Sc5ZrIn4 in P4/mmm, (110) surface, 9.3 Å film
functional: HSE12s
electron work function: 3.7 eV

ScO in R-3m, (11-20) surface, 9.8 Å film
functional: HISS
electron work function: 2.6 eV

ScPtCu in I4mm, (100) surface, 6.7 Å film
functional: DFT-PBEsol
electron work function: 3.7 eV

MoRh2 in Pnma, (100) surface, 4.7 Å film
functional: DFT-r2SCAN
electron work function: 4.7 eV

VSnO2 in R-3m, (11-20) surface, 6.1 Å film
functional: DFT-r2SCAN
remark: doubtful: the cells may be in different spin or electronic states, so their differences needn't come from the stated change
electron work function: 4.2 eV

AuCrTe2 in R-3m, (11-20) surface, 9.9 Å film
functional: DFT-PBEsol
electron work function: 4.9 eV

(001)-oriented orthorhombic Ti<sub>2</sub>Ru surface in #63, 11.0 Å slab
functional: HISS
electron work function: 4.7 eV

(001)-oriented orthorhombic LaIrIn<sub>4</sub> surface in #51, 14.9 Å slab
functional: vdW-DF-C09
electron work function: 3.1 eV